DFT results

At the r2SCAN meta-GGA level, an O atom (bonded to 1 In and 2 Zn; 2.92 Å from the defect) at interstitial H (charge -1; as H on metal; nearest metals Ga at 1.6 Å, In at 2.2 Å, Zn at 3.5 Å, Zn at 3.8 Å and In at 4.0 Å) in low-density a-InGaZnO4 (ρ = 4.75 g/cm³) (remark: not checked against measurements; a learned potential made the glass; usually not the lowest form at this charge; without the cell's charged background, about 0.2 eV higher per unit of positive charge; with the core hole its sign may differ) shows an O 1s binding energy shift in the initial-state approximation, relative to the O mean in the pristine film of -0.57 eV and an initial-state oxygen 1s core-electron binding energy minus that of the same atom without the defect of -0.18 eV.